According to GGA-PBEsol, HfYNO$_2$ (I2$_1$2$_1$2$_1$, orthorhombic) has a formation enthalpy of -3.0 eV atom⁻¹.